Crystal  Space group  Theory  Calculated direct band gap [eV]
Tl2HgCd3Te5  Pm, no. 6  r2SCAN+rVV10  0.95